rigid-ion Morse (force field) run on strontium aluminum zirconium oxide SrAl2ZrO6 (P4/mmm, No. 123) finished: volume = 10 Å³ per atom
PET-OMat-S (machine-learned potential) run on intermetallic MoFeIn (I4mm, No. 107) finished: volume = 16 Å³ per atom